Crystal; System; Functional; Remark; Result
thermal ALD of IrSi on Si-terminated IrSi(011) (b < a < c setting) using Ir(CH2CHCH2)(CO)3 followed by SiH2Cl2; doses: 10 Pa for 2 s then 100 Pa for 10 s, with 5 s purges; a mean-field microkinetic model on r2SCAN+rVV10//rev-vdW-DF2 (worse than guessing on published processes); "this model missed its lab check; growth from the precursor alone may be false; the model has no sink for the precursor's carbon, so any that stays limits growth; no growth of IrSi, with solid C favoured; that may be false, as this functional puts deposition too far uphill"; "net Ir gain per ALD cycle at a substrate temperature of 100 °C 0.00 atoms/nm²; net Si gain per ALD cycle at a substrate temperature of 100 °C 0.00 atoms/nm²; net Ir gain per ALD cycle at a substrate temperature of 200 °C 0.00 atoms/nm²; net Si gain per ALD cycle at a substrate temperature of 200 °C 0.00 atoms/nm²"
Ir growth on Ir(111) by thermal ALD, half-cycle A: Ir(acac)(CO)2, half-cycle B: Si2H6; doses: 10 Pa for 2 s then 100 Pa for 10 s, with 5 s purges, acac: acetylacetonate; a mean-field microkinetic model on rev-vdW-DF2 (worse than guessing on published processes); "this model missed its lab check; the model has no sink for the precursor's carbon, so any that stays limits growth; by-products leave only because the model's crowding weakens their binding; unlimited, CVD-like growth from an endless supply of gas, with solid SiC favoured"; "net Ir gain per ALD cycle at a substrate temperature of 300 °C 0.62 atoms/nm²; net Ir gain per ALD cycle at a substrate temperature of 400 °C 8.7 atoms/nm²"